Formula	Case	Functional	Remark	Electric quadrupole coupling constant C_Q of the O-17 nucleus [MHz]
low-density a-InGaZnO4 model with ρ = 5.53 g·cm⁻³	O atom (bonded to 1 Ga and 2 Zn; to 1 Ga and 3 Zn without the defect; 3.55 Å from the defect) at interstitial H (charge +1; as a hydroxyl; nearest metals In at 2.5 Å, Zn at 2.6 Å, Zn at 2.8 Å, Ga at 2.9 Å and Zn at 3.2 Å)	HSE06 on r²SCAN geometries	such values missed their lab check; a learned potential made the glass; the sign means little, as η is near 1	3.30